When an unsupported (110) slab of rutile TiO₂ (space group P42/mnm) containing 4 cation layers (2×1 supercell, 2 HF adsorbed on each surface per 38 Å² cell) is calculated with one-shot HSE06 on r2SCAN+rVV10 orbitals and geometries (remark: not checked against measurements; these methods wrongly put other TiO2 phases below rutile), the 0 K formation energy E_f relative to bulk rutile (P42/mnm) and HF(g) is -133.8 meV per cation.